First-principles data

Formula  Symmetry  Functional  Calculated bandgap energy [eV]
BeZnSe2  Pmc21  GW (G0W0 from PBE)  3.6